Calculated properties

Q: What does r²SCAN+rVV10 with HSE06 band edges give for the cubic germanium(100)/cubic lithium antimonide (100) heterojunction, lattice match 3?
A: The valence band discontinuity ΔE_v (positive if higher in the film) is 0.0531 eV and the conduction band discontinuity ΔE_c (positive if higher in the film) is -0.304 eV.

Task: estimate the r²SCAN+rVV10 result for triclinic HZO(001) [baddeleyite (001)] covered by silica(001) [P41212], lattice match 2.
Answer: work per unit area to separate the interface into two free surfaces 3.17 J/m2, shortest interfacial contact distance 1.64 Å and interfacial dipole 1.27 eV